crystal & space group & case & method & remark & net spin moment of the cell [μB] & largest spin moment on one atom [μB] \\
\hline
CuF$_{2}$O$_{3}$W & No. 11 & Ni replacing Cu, site fraction 1/4 & r2SCAN+rVV10 & - & 5 & 1.732 \\
cubic double perovskite strontium aluminum niobate & - & Fe replacing Al, site fraction 1/4 & GGA-PBEsol & - & 5 & 3.863 \\
MgAc$_{2}$O$_{4}$ (magnesium actinium oxide) & No. 139 & neutral Mg vacancy defect, supercell size: 35 atoms & DFT-LDA & doubtful: the moment doesn't fit the electron count, so bands are partly filled on this k-mesh & 1.79 & 0.216 \\
coulsonite (FeO$_{4}$V$_{2}$) & - & Al replacing Fe, site fraction 1/4 & HSE & - & 5 & 3.566 \\
strontium hafnate (SrHfO$_{3}$) & No. 167 & vanadium replacing Hf, site fraction 1/6 & MS-PBEl & - & 1 & 0.954 \\
tetragonal scheelite BiVO4 & I41/a & Re substituting for V, 1 in 4 & vdW-DF & doubtful & 0.408 & 0.184 \\
cinnabar-type cadmium telluride & - & Ru replacing Cd, site fraction 1/12 & TASK & - & 2.002 & 1.537 \\
BaLaFeO4 & I4mm & neutral Ba interstitial, 35-atom cell & HSE & - & 23 & 4.008 \\